Simulation summary

rock-salt NiO(001) surface (6.3 Å film) was studied in DFT-PBE (remark: not the ground state), where its average nearest-neighbor distance equals 2.075 Å, its height difference between the highest and lowest nuclei in the film equals 4.230 Å and its minimum nearest-neighbour distance equals 2.042 Å.
Within DFT-PBEsol, PdSSe(010) surface (Pca2_1, orthorhombic) (11.7 Å film) is found to have an average nearest-neighbor distance of 2.267 Å, a height difference between the highest and lowest nuclei in the film of 10.31 Å and a minimum nearest-neighbour distance of 2.232 Å.
Within rev-vdW-DF2, a 2D sheet of BrIIn2 (Amm2, orthorhombic) (2 layers) is found to have an average nearest-neighbor distance of 3.126 Å, a vertical distance between the top and bottom atoms of 9.823 Å and a mean interlayer distance of 6.222 Å.
Within DFT (r2SCAN), the (110) surface of Nb2VCN2 (I4/mmm) (8.6 Å film) is found to have an average nearest-neighbor distance of 2.089 Å, a height difference between the highest and lowest nuclei in the film of 6.861 Å and a minimum nearest-neighbour distance of 2.048 Å.
Within DFT-PBE, CuLiSn2(11-20) surface (P-3m1, trigonal) (6.4 Å film) is found to have an average nearest-neighbor distance of 2.660 Å, a height difference between the highest and lowest nuclei in the film of 4.530 Å and a minimum nearest-neighbour distance of 2.615 Å.
A sheet of W2SeTe3 (Pm) (2 layers) was studied in PBE+D3(BJ), where its average nearest-neighbor distance equals 2.672 Å, its vertical distance between the top and bottom atoms equals 10.98 Å and its mean interlayer distance equals 6.929 Å.
A 2D sheet of BP (P6_3/mmc, hexagonal) (3 layers) was studied in rev-vdW-DF2, where its average nearest-neighbor distance equals 1.855 Å, its vertical distance between the top and bottom atoms equals 7.198 Å and its mean interlayer distance equals 3.598 Å.
δ-NTi(001) surface (6.3 Å film) was studied in DFT-PBEsol, where its average nearest-neighbor distance equals 2.042 Å, its height difference between the highest and lowest nuclei in the film equals 4.345 Å and its minimum nearest-neighbour distance equals 1.975 Å.
Within DFT (r2SCAN), BiO4P(001) surface (Cmcm, orthorhombic) (10.8 Å film) is found to have an average nearest-neighbor distance of 1.666 Å, a height difference between the highest and lowest nuclei in the film of 9.551 Å and a minimum nearest-neighbour distance of 1.528 Å.
Within DFT-PBEsol, Cd2Te3Zn(11-20) surface (P3m1, trigonal) (6.7 Å film) is found to have an average nearest-neighbor distance of 2.677 Å, a height difference between the highest and lowest nuclei in the film of 5.004 Å and a minimum nearest-neighbour distance of 2.570 Å.
Within DFT (LDA), the (010) surface of FeCoNi (Imm2) (8.7 Å film) is found to have an average nearest-neighbor distance of 2.397 Å, a height difference between the highest and lowest nuclei in the film of 6.917 Å and a minimum nearest-neighbour distance of 2.386 Å.
A (100)-cut slab of InSb (about 12 Å thick, with P for the outermost Sb) was studied in rVV10, where its average nearest-neighbor distance equals 2.883 Å, its vertical distance between the top and bottom atoms equals 9.106 Å and its first-neighbor distance from a substitutional site to the film's host atoms equals 2.768 Å.